Formula & System & Functional & Remark & Result \\
\hline
a-InZnO (In:Zn = 2:1) & O atom (bonded to 3 In and 1 Zn; 3.11 Å from the defect) at interstitial H (charge -1; as H on metal; nearest metals Zn at 1.6 Å, Zn at 2.4 Å, In at 2.7 Å, In at 3.3 Å and In at 3.4 Å) & LAK on r²SCAN geometries & such values missed their lab check; a learned potential made the glass; usually not the lowest form at this charge & ¹⁷O NMR quadrupolar coupling parameter C_Q 2.61 MHz \\
amorphous mixed oxide of indium, gallium and zinc in the atomic proportions 2:1:1 & O atom (bonded to 2 In, 1 Ga and 1 Zn; 2.87 Å from the defect) at an O vacancy holding one H (charge -1; as H on metal; the missing O was bonded to 3 In and 1 Zn; nearest metals In at 1.8 Å, In at 2.1 Å, Zn at 2.2 Å, In at 2.3 Å and Ga at 3.2 Å) & DFT-r2SCAN & such values missed their lab check; a learned potential made the glass; it may ionize in a larger cell; metals trap two of the electrons, and in HSE06 such forms are almost never as stable as charge +1 & ¹⁷O NMR quadrupolar coupling parameter C_Q -3.50 MHz; EFG asymmetry parameter η 0.66 \\
a-GaZnO (Ga:Zn = 2:1) & O atom (bonded to 2 Ga and 2 Zn; 2.91 Å from the defect) at interstitial H (charge -1; as H on metal; nearest metals Ga at 1.6 Å, Zn at 1.9 Å, Ga at 3.0 Å, Ga at 3.3 Å and Ga at 3.6 Å) & HSE06 on r²SCAN geometries & such values missed their lab check; a learned potential made the glass; usually not the lowest form at this charge; includes a lasting rearrangement of the glass & ¹⁷O NMR quadrupolar coupling parameter C_Q -4.17 MHz \\
amorphous mixed oxide of indium, gallium and zinc in the atomic proportions 1:3:6 & O atom (bonded to 4 Zn at 1.93 to 2.11 Å), defect-free, melt-quenched sample 7 & r²SCAN with semicore states & such values missed their lab check; a learned potential made the glass & ¹⁷O NMR quadrupolar coupling parameter C_Q 1.47 MHz \\